DFT results

compound & space group & system & theory & remark & result \\
\hline
HZO (HfZrO$_{4}$) & Pc, No. 7 & yttrium–vacancy complex (Y$_{Hf}$–V$_{O}$), -1 charge state, polar o-phase, Hf and Zr ordered on alternate (001) planes, O site with O–Hf = 2.12–2.24 Å (×2) and O–Zr = 2.15–2.26 Å (×2) & DFT (r2SCAN) & such values missed their lab check, which had only other elements; the frozen core may make Hf's shifts 10 to 20% too large & initial-state shift in Hf 4f core-electron binding energy (ΔCEBE) from its perfect-crystal value, for a single atom 2.8 Å from the defect center -0.41 eV \\
diamond-cubic Ge & Fd-3m & C on Ge's site next to S on Ge's site, at the measured lattice, charge 0, C3v symmetry, local vibrational mode: the 2nd highest of 2 & RPBE & - & harmonic wavenumber for a supercell of 64 lattice sites with single-k-point sampling 297 cm⁻¹ \\
bare (-111) surface of monoclinic HfO$_{2}$ & - & Cl atom (in Cl3Ti; bonded to Ti, and to Hf of the surface) of the adsorbed product of the step TiCl3* → TiCl2* + Cl* (earlier: TiCl4 dissociates at its bond to Cl), areal coverage of 0.76 per square nanometer & HSE06 ΔSCF on r2SCAN+rVV10 geometries & not checked against measurements; the product may have lower forms & Cl 2p3/2 binding energy shift relative to Cl bonded to Ti in gas-phase TiCl$_{4}$ -1.41 eV \\
CH$_{3}$OH* dissociation to CH$_{3}$O* and H* on the Rh(111) surface with 1.9 preadsorbed EtCp ligands per nm² & - & A = 1.57 nm² & optB88-vdW//rev-vdW-DF2 & the same calculation in rev-vdW-DF2 missed its lab check on clean surfaces' barriers; any barrier to entering the layer is left out & transition-state energy referenced to the vapor-phase reactant 0.10 eV \\